## CoTeSe2 in C2/m, no. 12
r2SCAN results
average interband ε₂ between 800 and 2500 nm: 23

## MgPt7Sb2P2 in I4/mmm
r2SCAN results
average interband ε₂ between 800 and 2500 nm: 45

## Ba2NiAuAs2 in P-6m2, no. 187
r2SCAN+rVV10 results
average interband ε₂ between 800 and 2500 nm: 12

## Ti4Mn3Ru in P4/mmm, no. 123
r2SCAN results
average interband ε₂ between 800 and 2500 nm: 36

## ZrRhPdZn in I-4m2, no. 119
r2SCAN results
average interband ε₂ between 800 and 2500 nm: 24

## V4Mn5Ru in P4/mmm, no. 123
r2SCAN results
average interband ε₂ between 800 and 2500 nm: 28

## La2BeSb4 in P-4m2, no. 115
r2SCAN+rVV10 results
average interband ε₂ between 800 and 2500 nm: 16

## MgZrPd6 in P4/mmm, no. 123
r2SCAN results
average interband ε₂ between 800 and 2500 nm: 22